Calculated properties

bare Mo(110) slab, reaction Mo(cht)(CO)3 → Mo(cht)(CO)2* + CO* (Mo(cht)(CO)3 = tricarbonyl(cycloheptatriene)molybdenum) at a full inhibitor layer of acetic acid (bound by AcOH → C2H3O* + O* + ½ H2; 3.9 per nm²), less one molecule per cell,, supercell area 1.54 nm², p_gas = 10 Pa by transition-state theory on optB88-vdW//r²SCAN+rVV10 (remark: not checked against measurements; a higher saddle may lie on the way; the product can fall back, so it assumes a further step that takes 1 s; with estimated vibrations) => log₁₀ of the net reaction rate per surface site (s⁻¹) at 150 °C, side reactions ignored 0.3, log₁₀ of the net reaction rate per surface site (s⁻¹) at 250 °C, side reactions ignored -1.6, log₁₀ of the net reaction rate per surface site (s⁻¹) at 350 °C, side reactions ignored -4.1
amorphous SiO2 film surface with an areal OH density of 4.1/nm², reaction Mo(MeCp)(CO)2(NO) → Mo(MeCp)(CO)(NO)* + CO (Mo(MeCp)(CO)2(NO) = dicarbonyl(methylcyclopentadienyl)(nitrosyl)molybdenum) at a full inhibitor layer of (dimethylamino)trimethylsilane (bound by SiMe3(NMe2) + H* → SiC3H9* + C2H7N; 2.8 per nm²), less one molecule per cell,, simulation cell cross-section 1.45 nm² by optB88-vdW//r²SCAN+rVV10 (remark: not checked against measurements; an unconfirmed saddle; one patch of a glass that a learned potential made; the slab has a lower form) => ETS − E(separated reactants) 0.79 eV, activation barrier from the adsorbed state 1.75 eV, shift of the transition-state energy by the inhibitor, inhibited less uninhibited surface, each at its best site 0.11 eV
amorphous HfO2 film surface with an areal OH density of 6.7/nm², reaction Hf(NMe2)4 → HfC8H24N4(H)* (in which the surface's O-H bond parts, with what it took from the surface in brackets; Hf(NMe2)4 = tetrakis(dimethylamido)hafnium) at a full inhibitor layer of butyl(dimethylamino)dimethylsilane (bound by SiMe2(nBu)(NMe2) + H* → SiC6H15* + C2H7N; 2.5 per nm²), supercell area 1.19 nm², p_gas = 10 Pa by transition-state theory on optB88-vdW//r²SCAN+rVV10 (remark: not checked against measurements; one patch of a glass that a learned potential made; with estimated vibrations) => Arrhenius parameter Ea for the rate constant from the adsorbed state at 250 °C 1.39 eV, lg(k/s⁻¹) for the reaction starting from the adsorbed state, 250 °C -3.5, log10(forward TOF / s⁻¹) at 250 °C, without the back reaction -9.2
amorphous Si3N4, surface groups: 4.3 NH2/nm² + 4.3 NH/nm², reaction N-H* + Hf(NMe2)4 → N-Hf(NMe2)3* + HNMe2 (Hf(NMe2)4 = tetrakis(dimethylamido)hafnium) at a full inhibitor layer of octylphosphonic acid (bound by OctPO3H2 + NH2* → PC8H18O3* + NH3; 4.3 per nm²), supercell area 1.16 nm², p_gas = 10 Pa by transition-state theory on r²SCAN+rVV10 (remark: not checked against measurements; from a constrained structure, not a true saddle; its edge-sharing tetrahedra may be unusually reactive; one patch of a glass that a learned potential made; other bonds change too; the slab has a lower form; with estimated vibrations) => log10 of the forward prefactor in s⁻¹ at 250 °C, with the adsorbed state as the initial state 8.6, lg(k/s⁻¹) for the reaction starting from the adsorbed state, 250 °C -109.5
bare cubic TaN(100), distorted, reaction BuSH → SH* + C4H9* (BuSH = butanethiol), 1.54 nm² cell, gas at 10 Pa by transition-state theory on optB88-vdW//r²SCAN+rVV10 (remark: r2SCAN+rVV10 missed its lab check on sticking probabilities; a structure isn't fully relaxed; its electronic state is in doubt; the ideal slab's distortion is peculiar to this cell; with estimated vibrations) => log₁₀ of the net reaction rate per surface site (s⁻¹) at 150 °C, side reactions ignored 3.5, log₁₀ of the net reaction rate per surface site (s⁻¹) at 250 °C, side reactions ignored 3.7, log₁₀ of the net reaction rate per surface site (s⁻¹) at 350 °C, side reactions ignored 3.1, log₁₀ of the net reaction rate per surface site (s⁻¹) at 450 °C, side reactions ignored 2.6
bare W(110), reaction C3H4F3S* → C3H4F3* + S* at a full inhibitor layer of CF3C2H4SH (bound by CF3C2H4SH → C3H4SF3* + ½ H2; 6.1 per nm²), 1.48 nm² cell by transition-state theory on optB88-vdW//r²SCAN+rVV10 (remark: r2SCAN+rVV10 missed its lab check on layers' densities and losses; the loss may only thin the layer; the product can fall back, so it assumes a further step that takes 1 s; the products may lie far above their lowest places; the top and products are at different molecules of the layer; with estimated vibrations) => log₁₀ of the net reaction rate per surface site (s⁻¹) at 150 °C, side reactions ignored 4.6, log₁₀ of the net reaction rate per surface site (s⁻¹) at 250 °C, side reactions ignored 3.6, log₁₀ of the net reaction rate per surface site (s⁻¹) at 350 °C, side reactions ignored 3.0, log₁₀ of the net reaction rate per surface site (s⁻¹) at 450 °C, side reactions ignored 2.5
bare Ru(0001) slab, reaction AlHMe2 → AlHMe* + Me* (AlHMe2 = hydridodimethylaluminium), simulation cell cross-section 1.01 nm² by optB88-vdW//r²SCAN+rVV10 (remark: not checked against measurements; other bonds change too) => reaction energy from the separated reactants to the adsorbed products, with the surface annealed -3.10 eV
bare TiN(100), reaction Ru(EtCp)2 → C14H17Ru* + H* (by C-H scission, on the surface's metal atoms; Ru(EtCp)2 = bis(ethylcyclopentadienyl)ruthenium) at a full inhibitor layer of p-toluidine (bound by toluidine → C7H8N* + ½ H2; 5.6 per nm²), 1.78 nm² cell, gas at 10 Pa by transition-state theory on r²SCAN+rVV10 (remark: not checked against measurements; a surface atom is drawn up, over an unknown barrier; from a constrained structure, not a true saddle; its electronic state is in doubt; with estimated vibrations) => Arrhenius parameter Ea for the rate constant from the adsorbed state at 250 °C 7.00 eV, log10 of the forward prefactor in s⁻¹ at 250 °C, with the adsorbed state as the initial state 13.5, lg(k/s⁻¹) for the reaction starting from the adsorbed state, 250 °C -54.0, decadic logarithm of the reaction probability per incident molecule at 250 °C -67.8
bare Cu(111), reaction Ru(PhEt)(Et-chd) → Ru(PhEt)* + Et-chd* (Ru(PhEt)(Et-chd) = (1-ethyl-1,4-cyclohexadiene)(ethylbenzene)ruthenium) at a full inhibitor layer of pyridine (bound by pyridine → C5H4N* + ½ H2; 4.7 per nm²), 1.48 nm² cell by rev-vdW-DF2//r²SCAN+rVV10 (remark: not checked against measurements; a surface atom is drawn up, over an unknown barrier; from a constrained structure, not a true saddle; its electronic state is in doubt) => ETS − E(separated reactants) 3.33 eV, activation barrier from the adsorbed state 3.93 eV, shift of the transition-state energy by the inhibitor, inhibited less uninhibited surface, each at its best site 3.12 eV
bare Ir(111) slab, reaction Ru(tmm)(CO)3 → C7H5O3Ru* + H* (by C-H scission; Ru(tmm)(CO)3 = tricarbonyl(trimethylenemethane)ruthenium) at a full inhibitor layer of (dimethylamino)trimethylsilane (bound by SiMe3(NMe2) → SiC5H14N* + ½ H2; 1.9 per nm²), less one molecule per cell,, simulation cell cross-section 1.59 nm² by optB88-vdW//r²SCAN+rVV10 (remark: not checked against measurements; other bonds change too) => ETS − E(separated reactants) -3.04 eV, shift of the transition-state energy by the inhibitor, inhibited less uninhibited surface, each at its best site -0.95 eV, reaction energy from the separated reactants to the adsorbed products -3.46 eV
clean (110) surface of NiAl, MoOCl4 adsorbed, supercell area 0.92 nm², p_gas = 10 Pa by transition-state theory on optB88-vdW//r²SCAN+rVV10 (remark: not checked against measurements) => log₁₀ of the equilibrium fractional surface coverage of the undissociated molecule at 250 °C, reactions excluded 0.0
amorphous Al2O3 film surface with an areal OH density of 7.2/nm², Mo(CO)6 adsorbed on a full inhibitor layer of trimethoxy(phenyl)silane (bound by SiPh(OMe)3 + H* → SiC8H11O2* + CH4O; 1.8 per nm²), less one molecule per cell,, supercell area 1.11 nm², p_gas = 10 Pa by transition-state theory on ωB97M-V//r²SCAN+rVV10 (remark: not checked against measurements; one patch of a glass that a learned potential made; the slab has a lower form; with estimated vibrations) => log₁₀ of the equilibrium fractional surface coverage of the undissociated molecule at 250 °C, reactions excluded -5.4
(2×1)-reconstructed Si0.5Ge0.5(100) with each dimer atom capped by one Cl, reaction Si3H8 → SiH(SiH3)2* + H*, supercell area 1.22 nm², p_gas = 10 Pa by transition-state theory on ωB97M-V//r²SCAN+rVV10 (remark: r2SCAN+rVV10 missed its lab check on sticking probabilities; one random arrangement of the alloy; with estimated vibrations) => lg(k/s⁻¹) for the reaction starting from the adsorbed state, 250 °C -6.5
amorphous MoO3 with 4.1 OH per nm² (a model of molybdenum's native oxide), MoCl5 adsorbed on a full inhibitor layer of (dimethylamino)trimethylsilane (bound by SiMe3(NMe2) + H* → SiC3H9* + C2H7N; 2.7 per nm²), 1.46 nm² cell by rev-vdW-DF2//r²SCAN+rVV10 (remark: not checked against measurements; a surface atom is drawn up, over an unknown barrier; one patch of a glass that a learned potential made) => ΔE_ads for the molecularly adsorbed state (negative = stable) -0.60 eV
amorphous InGaZnO4 with 6.9 OH per nm², reaction O-H* + Hf(NEtMe)4 → O-Hf(NEtMe)3* + HNEtMe (Hf(NEtMe)4 = tetrakis(ethylmethylamido)hafnium), 2.33 nm² cell by HSE06-D3(BJ)//r²SCAN+rVV10 (remark: not checked against measurements; one patch of a glass that a learned potential made; the slab has a lower form) => E(separated products) − E(separated reactants), with the surface annealed -2.87 eV
amorphous Ta2O5 film surface with an areal OH density of 4.7/nm², reaction MoCl5 → MoCl4* + Cl* (with one of the surface's O pulled off it and onto the Mo in the product's settled form), supercell area 1.27 nm², p_gas = 10 Pa by transition-state theory on rev-vdW-DF2//r²SCAN+rVV10 (remark: this method missed its lab check on sticking probabilities; a higher saddle may lie on the way; an upper limit; includes a surface proton's move; no saddle was found; one patch of a glass that a learned potential made; other bonds change too; the slab has a lower form) => log₁₀ of the net reaction rate per surface site (s⁻¹) at 450 °C, side reactions ignored 3.4